Within r2SCAN+U, MnV3O6 (space group P1) is found to have a calculated band gap of 0.6 eV.